1. orthorhombic SnPd₇Ge₂ (space group Fmmm), Ag dopant on a Pd site (11-fold site), 1 in 21: SOGGA density of states within about 0.4 eV of the Fermi energy 0.337 states/eV per atom
2. Ir2RhCo4Ni (space group P4/mmm), neutral Ir vacancy (next to 8 Co and 4 Ni), 32-atom cell: rMS-RPBEl density of states within about 0.4 eV of the Fermi energy 1.145 states/eV per atom, spin polarization P close to the Fermi level -22.10 %, net spin magnetization integrated over the cell 42.07 μ_B, largest local spin magnetic moment μ_spin 2.077 μ_B
3. orthorhombic Pd₆Pt₂V (space group Fmmm): r²SCAN+SOC density of states within about 0.4 eV of the Fermi energy 1.001 states/eV per atom
4. La2AgGa2 (space group C2/m), neutral Ga-on-Ag antisite, 30-atom cell: PBEsol density of states within about 0.4 eV of the Fermi energy 0.834 states/eV per atom